Calculations on NbRhGe (space group F$\bar{4}$3m, No. 216) with vdW-DF-cx yield a calculated band gap of 0.7 eV.
With AM05, we obtain for CaMgAu$_{2}$In$_{2}$ (space group P$\bar{3}$m1, No. 164) a density of states within about 0.2 eV of the Fermi level of 0.402 states/eV per atom.
Calculations on Nb$_{2}$RuCu (space group P4/mmm, No. 123) with PET-OMat-S (machine-learned potential) yield a volume of 16 Å³/atom.
Calculations on ferruccite (NaBF4) (space group Cmcm) with hybrid DFT (HSE06) yield a calculated band gap of 10.3 eV.
Calculations on lutetium oxyorthosilicate (space group C2/c, No. 15) with hybrid DFT (HSE06) yield a lowest optical phonon at the zone centre (negative if imaginary) of 81.59 cm⁻¹.
With DFT (r2SCAN), we obtain for CaZnO$_{2}$ (space group P4/mmm, No. 123) (remark: without LO-TO splitting) a highest zone-center phonon of 567 cm-1.
Calculations on KInO$_{2}$ (space group P6$_{3}$/mmc, No. 194) with hybrid DFT (HSE06) yield a calculated band gap of 3.7 eV.
Calculations on Pt2PdAl (space group Fmmm) with DFT-PBEsol yield a formation energy of -0.7 eV/atom.
Calculations on BaAlSnH (space group P3m1, No. 156) with DSH yield a calculated band gap of 1.0 eV.
Calculations on tribarium diantimonide (space group P$\bar{3}$m1, No. 164) with v2-sregTM yield a hole mass (harmonic mean over directions) of 0.291 m_e.
Calculations on Ti$_{10}$CdIn (space group C2/m, No. 12) (uniaxial strain ∥ [100]: -1%) with HSE12 yield a density of states within about 0.4 eV of the Fermi level of 0.614 states/eV per atom.
Calculations on Sc3NiIn2 (space group P4/mmm) with MS0 yield a magnetic moment of 0.0 μB/atom.